Calculated properties

* Ba2AgGa (R3m): PBEsol compression modulus 14 GPa
* rhombohedral Mg2STe (R3m): r2SCAN ρ 3.115 g/cc, mean nearest-neighbor separation 2.539 Å, length of lattice vector a 4.269 Å, lattice parameter c 21.10 Å, shortest interatomic distance involving Mg 2.444 Å
* triclinic AgMgVSO3 (P1): PBEsol formation enthalpy -1.70 eV atom⁻¹
* cubic ScPtP (F-43m): HSE06 calculated electronic band gap 0.70 eV
* hexagonal TaAl (P-6m2): PBEsol D(E) averaged from about 0.2 eV below to about 0.2 eV above E_F 0.493 states/eV per atom, average Fermi velocity 5.896 10⁵ m/s, orientationally averaged unscreened plasma frequency 5.606 eV, Drude ħω_p (ab-plane component) 6.390 eV, Drude ħω_p (c-axis component) 3.552 eV, directionally averaged resistivity–mean free path product 10.41 10⁻¹⁶ Ω m²
* LaAg2SnGe (I4mm): LDA formation enthalpy -0.48 eV atom⁻¹
* rhombohedral Li2TlAsI6 (R-3), uniaxial [0001] strain of +1%: evGW0@r²SCAN calculated E_g^dir 3.333 eV
* chalcopyrite copper aluminum telluride: HSE06 (remark: doubtful: it includes the strain energy of another functional's geometry) formation enthalpy -0.51 eV atom⁻¹
* monoclinic Cu2Br3Cl (Pm), lattice parameters set to Ag2Br3Cl values: PBEsol+DMFT (remark: doubtful: the run may have ended in a false, metastable or unconverged electronic or spin state) largest paramagnetic-state d-shell local moment at long times 0.031 μ_B, largest instantaneous d-shell moment m_inst 0.316 μ_B, effective mass enhancement 1.003
* coloradoite (mercuric telluride), (001) in-plane biaxial strain of -1.5%: MN12-SX calculated electronic band gap 0.00 eV; vs observed: unstrained HgTe (F-43m): band gap = 0.0 eV (300 K)
* trigonal In3Al3Sb5As (P3m1): r2SCAN ρ 4.933 g/cc, mean nearest-neighbor separation 2.675 Å, length of lattice vector a 4.434 Å, lattice parameter c 21.93 Å, ⟨d⟩ from the Sb site to its 4 NNs 2.742 Å
* TaAu6Al (P4/mmm): PET-OMat-S (machine-learned potential) volume 17.8 A^3/atom
* orthorhombic V3Cu (Cmmm), under an applied pressure of 20 GPa: HSEsol (remark: without LO-TO splitting) top zone-centre optical mode 316 1/cm
* hexagonal Nb4B2SnSb (P-6m2): PBEsol C33 277.3 GPa, C44 143.0 GPa, VRH Poisson's ratio 0.260, longitudinal sound speed in the polycrystalline material 6.022 km/s, transverse wave speed c_T in a polycrystalline solid 3.432 km/s, Debye temperature from elastic constants 449.8 K
* CuAuSn (I4/mmm): r2SCAN softest optical mode frequency at q = 0 (negative if unstable) 31.88 1/cm
* tetragonal SrScAs (P4/nmm): PBEsol (remark: doubtful) 300 K lattice-scattering resistivity in the basal plane 66.26 μΩ-cm, phonon resistivity ρ_ph parallel to c at T = 300 K 59.64 μΩ-cm, electron-phonon interaction constant lambda 0.218, electronic MFP λ_e (T = 300 K) 7.056 nm